{"compound": "Li2 O6 Sn1 Te1", "space_group": "Pnn2", "system": "calculated at 300 K", "method": "r2SCAN meta-GGA", "lattice thermal conductivity (a) [W/(m K)]": 2.8, "lattice thermal conductivity (b) [W/(m K)]": 2.8, "lattice thermal conductivity (c) [W/(m K)]": 3.3}
{"compound": "Ca2TeO5", "space_group": "C2/c", "system": "at 600 K", "method": "r2SCAN meta-GGA", "lattice thermal conductivity (a) [W/(m K)]": 2.3, "lattice thermal conductivity (b) [W/(m K)]": 2.3, "lattice thermal conductivity (c) [W/(m K)]": 3.1}